Calculated properties

HSE06 predicts that near-interfacial aluminum vacancy in the Al₂O₃/Al₀.₂₅Ga₀.₇₅N(0001) system (0.8 Å into the Al0.25Ga0.75N from interface 1, the Ga face, (0001), of Al0.25Ga0.75N against Al2O3, at a site bonded to 3 N + 1 O) (remark: one site in one model; a metastable level; includes a wider rearrangement of the stack; not converged with the cell's size; this method missed its lab check) has an ε(+2/-1) − E_VBM, Al₀.₂₅Ga₀.₇₅N of 1.80 eV.